DFT results

In5P3S3 (Cm); r2SCAN+rVV10; shear elastic modulus 22 GPa; E 57 GPa
Sr3FeN3 (P63/m), (0001) surface; r2SCAN; E_vac − EF 2.5 eV
CdSb₂ (I4₁22, No. 98), interstitial nitrogen; the study of a defect (r2SCAN+rVV10, against HSE06's band edges); mid-gap defect formation energy in the most favourable chemical-potential limit 2.72 eV; formation energy of the interstitial with the Fermi level at midgap, referenced to the pure element 1.69 eV
HgGa₄As₄S (R3m, No. 160); HSE06+D3; calculated lowest direct bandgap 1.29 eV; calculated energy gap including spin-orbit interaction 1.18 eV; theoretical density 5.98 g/cm3; decomposition energy ΔEd (compound minus competing phases) 15 meV per atom
CsUVO6 (P21/c); r2SCAN+rVV10; shear elastic modulus 24 GPa; E 60 GPa
CaAuIn (Pnma, No. 62); r2SCAN; Wulff-shape surface energy Σγ_hkl A_hkl/ΣA_hkl 0.80 J/m^2; fraction of the Wulff shape covered by the predominant {hkl} family 23 %; Wulff shape flatness 1.15; elongation of the equilibrium crystal habit 1.01; degree of sphericity of the equilibrium crystal habit 0.95; nanoparticle formation energy (size 5 nm) -0.616 eV/atom
Sr₂AgGe₃(011) (Fmmm, No. 69); r2SCAN; E_vac − EF 2.4 eV
BiRhSe(100) (P2₁3, No. 198); RPBE; RPBE adsorption energy of H 0.01 eV
YMoO₃ (Pnma, No. 62); r2SCAN+U; theoretical density 6.25 g/cm3; decomposition energy ΔEd (compound minus competing phases) -22 meV per atom
LiCo2P5O15 (Pc); r2SCAN+U; theoretical density 3.14 g/cm3; decomposition energy ΔEd (compound minus competing phases) 25 meV per atom
chalcopyrite cadmium tin arsenide; r2SCAN+rVV10; formation energy from the elements -0.2 eV/atom [expt.: formation enthalpy = -60.7 kJ/mol]
La₄Sb₃S(121) (P2/c, No. 13); r2SCAN; E_surf 0.5 J/m^2
YCu6In6 (Immm); r2SCAN; average volume per atom 17 A^3/atom
BaSc₂Te₄ (Pnma, No. 62); r2SCAN+rVV10; calculated VBM–CBM gap 0.7 eV
LiAg₃Au₃(0001) (P6₃/m, No. 176); r2SCAN; E_vac − EF 4.5 eV
sulvanite-type copper vanadium selenide; HSE06 with spin-orbit coupling where it matters, at 300 K; hole density-of-states effective mass (HSE06) 1.14 m0
La27Pt17Sn (P1); r2SCAN; shear elastic modulus 12 GPa; E 33 GPa
Ca₂ZnP₂ (Cmc2₁, No. 36); the study of doping limits (r2SCAN, against HSE06's band edges); n-type doping limit below the CBM 0.12 eV; Fermi-level limit for hole doping, measured upward from the top of the valence band -0.12 eV; minimum of the electron and hole doping limits -0.12 eV
K₂PtAs₂ (Cmcm, No. 63); HSE06; calculated lowest direct bandgap 0.96 eV; calculated energy gap including spin-orbit interaction 0.96 eV
Ag₂HgGeSeS₃ (Cm, No. 8); r2SCAN; calculated lowest direct bandgap 0.41 eV
tin(IV) sulfide (SnS₂) (Fd3̄m, No. 227); r2SCANh; formation energy from the elements -0.5 eV/atom [expt.: SnS2 (P-3m1): formation enthalpy = -167 kJ/mol (298 K)]
Au₃SnP₇ (P2₁/m, No. 11), interstitial hydrogen; r2SCAN, against HSE06's band edges; defect formation energy of interstitial hydrogen in the +1 charge state for EF at the top of the valence band 1.29 eV
SrAl₂SiO₃N₂ (P2₁2₁2₁, No. 19); r2SCAN; net magnetic moment μ 0.0 Bohr magnetons per atom
gadolinium oxytelluride (Gd₂O₂Te) (I4/mmm, No. 139), face: (0 0 1); r2SCAN; proportion of the equilibrium crystal habit covered by {001} faces 11 %
Li₄Pd₃Ga(112̄0) (R3m, No. 160); r2SCAN; E_vac − EF 3.6 eV
CaAg₄Al₂ (I4/mmm, No. 139); r2SCAN; calculated VBM–CBM gap 0.0 eV
rubidium pyroselenite (Rb₂Se₂O₅) (P1, No. 1); r2SCAN+rVV10; shear elastic modulus 11 GPa; E 29 GPa
BeCdSi₂As₄ (I4̄, No. 82), substitutional titanium impurity at the silicon site; r2SCAN, against HSE06's band edges; defect acceptor level above the valence band edge 1.17 eV; distance of the deepest charge transition level from the closer band edge 0.63 eV
β-La2WO6 (P212121); r2SCAN; theoretical density 7.40 g/cm3; decomposition energy ΔEd (compound minus competing phases) 7 meV per atom; cohesion energy 6.92 eV/atom
Sc₅Zr₃N₈ (R3̄m, No. 166); r2SCAN; average volume per atom 12 A^3/atom
BiPd₂Te₂ (P6₃/mmc, No. 194); r2SCAN+rVV10; interlayer sliding barrier 14.01 meV Å⁻²; interlayer sliding barrier (at the harder gap if there are two) 14.01 meV Å⁻²
MgTiMo(PO4)3 (R3c), (10-14) surface; r2SCAN+U; E_surf 0.7 J/m^2